Simulation summary

An O atom (bonded to 2 Ga and 1 Zn at 1.83 to 1.94 Å) in InGaZnO4 in a low-density amorphous state at 4.75 g/cm³ (undefected host, quenched structure no. 7) was studied in HSE06 on r2SCAN geometries (remark: such values missed their lab check; a learned potential made the glass), where its quadrupole coupling C_Q of ¹⁷O equals 5.86 MHz.